Simulation summary

compound  space group  case  method  remark  ΔE_f [eV]
Mg2MnIr5B2  P4/mbm  neutral B-on-Mn antisite, 40-atom cell, from the pure elements  r²SCAN  not the ground state; doubtful: it includes the strain energy of another functional's geometry  0.75
In4GaN5  No. 160  neutral F at an interstitial site, 30-atom cell, chemical potentials of the pure elements  HSE  doubtful: it includes the strain energy of another functional's geometry  -1.23
GaTaO4  No. 109  neutral Ta on the Ga site, 48-atom cell, chemical potentials of the pure elements  HSE  -  -1.31
Sn4S6SeTe  No. 8  neutral S vacancy (site 4 of 4), 24-atom cell, chemical potentials of the pure elements  DFT-LDA  doubtful: it includes the strain energy of another functional's geometry  1.50
CuCd6InO8  No. 111  neutral Cd vacancy (site 3 of 3), 32-atom cell, chemical potentials of the pure elements  MACE-MPA-0 (machine-learned potential)  -  2.69
Ag12Ga3Sn  No. 123  neutral Ag vacancy (site 2 of 5), 32-atom cell, chemical potentials of the pure elements  GGA-PBEsol  -  0.59
CaPtGa  No. 187  neutral Pt on the Ga site, 36-atom cell, chemical potentials of the pure elements  HSE  doubtful: it includes the strain energy of another functional's geometry  0.08
NbVI6  No. 162  neutral I interstitial, 24-atom cell, chemical potentials of the pure elements  r²SCAN+D3(BJ)  -  2.54
Pb3SSeTe  No. 156  neutral Pb on the Te site (site 1 of 2), 36-atom cell, chemical potentials of the pure elements  PET-OMat-S (machine-learned potential)  -  2.29
Ba5Ga2Sb  Fmmm  neutral Ga vacancy (site 2 of 2), 32-atom cell, from the pure elements  r²SCAN+SOC  doubtful: it includes the strain energy of another functional's geometry  1.37
K2NaBi  No. 194  neutral Bi vacancy, 32-atom cell, chemical potentials of the pure elements  r²SCAN+rVV10  -  3.25
Ti6C5F  C2/m  neutral C vacancy (site 2 of 3), 36-atom cell, from the pure elements  r²SCAN  -  2.33